Calculated properties

geikielite (magnesium metatitanate) [No. 148], (10-14) slab / band alignment (HSE06, as a correction to r²SCAN+rVV10) (remark: about 1.6 eV more on a face of like energy) / barrier for electrons from rutile TiO2 by HSE06 at the most stable face: 1.83 eV
orthorhombic MgGa2SiN4(1 1 0) surface [No. 31], against: TiO2 / band alignment (HSE06, as a correction to r²SCAN+rVV10) (remark: about 0.8 eV less on a face of like energy) / barrier for electrons from rutile TiO2 by HSE06 at the most stable face: 3.62 eV
orthorhombic Ga3SiCN3(0 1 0) surface [No. 31], against: TiO2 / band alignment (HSE06, as a correction to r²SCAN+rVV10) / barrier for electrons from rutile TiO2 by HSE06 at the most stable face: 2.47 eV / barrier for holes from rutile TiO2 by HSE06: -2.19 eV / limiting barrier from rutile TiO2 by HSE06: -2.19 eV